Calculated properties

(0001) facet of Ti5Si3, Si/Ti-terminated, with adsorbed CH3C, 1.44 nm² of surface per periodic cell / r²SCAN+rVV10//rev-vdW-DF2 (remark: not checked against measurements; run without spin, with rev-vdW-DF2's change with spin added) / average formation energy per adsorbed species at 4.2 per square nanometre, relative to CH4 and H2 in the gas phase: 1.33 eV
an adlayer of SiF on Mo(110), 1.12 nm² cell / rev-vdW-DF2 / coverage-dependent average formation energy per adsorbate, θ = 0.9 nm⁻², relative to HF, SiH4 and H2 in the gas phase: -2.66 eV / coverage-dependent average formation energy per adsorbate, θ = 3.6 nm⁻², relative to HF, SiH4 and H2 in the gas phase: -2.73 eV / coverage-dependent average formation energy per adsorbate, θ = 7.1 nm⁻², relative to HF, SiH4 and H2 in the gas phase: -2.70 eV / coverage-dependent average formation energy per adsorbate, θ = 8.9 nm⁻², relative to HF, SiH4 and H2 in the gas phase: -2.57 eV / coverage-dependent average formation energy per adsorbate, θ = 10.7 nm⁻², relative to HF, SiH4 and H2 in the gas phase: -2.45 eV / coverage-dependent average formation energy per adsorbate, θ = 12.5 nm⁻², relative to HF, SiH4 and H2 in the gas phase: -2.22 eV